At the TM level, Nb4GeSn3 [P-43m] shows an electronic density of states near the Fermi level (within about 0.2 eV) of 1.235 states/eV per atom.
According to r2SCAN meta-GGA, TaMo2W3 [P4/mmm] has an electronic density of states near the Fermi level (within about 0.2 eV) of 0.416 states/eV per atom, an orientationally averaged unscreened plasma frequency of 6.805 eV, an in-plane Drude plasma frequency of 6.841 eV, a ħω_p,c of 6.733 eV, a direction-averaged ρλ of 9.374 10⁻¹⁶ Ω m² and a basal-plane resistivity scaling figure of merit (ρ0λ) of 9.514 10⁻¹⁶ Ω m².
According to DFT (PBEsol), BaCdPt2Ga [I-4m2] (remark: doubtful: it relaxed to a cell whose proportions differ from the given one's by over 8%) has an electronic density of states near the Fermi level (within about 0.2 eV) of 0.477 states/eV per atom, a G_VRH of 19.93 GPa, a Young's modulus E in the Hill approximation of 55.64 GPa, an elastic stiffness c11 of 107.0 GPa, an elastic stiffness c12 of 67.00 GPa and an elastic stiffness c13 of 85.76 GPa.
At the r2SCAN-L level, Sr2Ga3Al [P-6m2] (remark: doubtful) shows an electronic density of states near the Fermi level (within about 0.2 eV) of 0.411 states/eV per atom.
According to r2SCAN meta-GGA, Ta6O [C2/m] (+2.4% biaxial strain parallel to (001), zero out-of-plane strain) has an electronic density of states near the Fermi level (within about 0.2 eV) of 0.503 states/eV per atom, an elastic strain energy of 28.09 meV atom⁻¹ and an average of the two in-plane principal stresses (tension taken as positive) of 10.92 GPa.
According to HSE06 hybrid DFT, ZrAl [Cmcm] (lattice fixed to that of ZrSi) has an electronic density of states near the Fermi level (within about 0.2 eV) of 0.517 states/eV per atom.
According to DFT-LDA, ScCu3 [P63/mmc] (lattice fixed to that of ScRh3) has an electronic density of states near the Fermi level (within about 0.2 eV) of 0.595 states/eV per atom.
At the LDA (VWN) level, PtTe [R-3m] (under uniaxial strain of +2.4% in the [1-100] direction) shows an electronic density of states near the Fermi level (within about 0.2 eV) of 0.474 states/eV per atom and an average vF of 7.837 10⁵ m/s.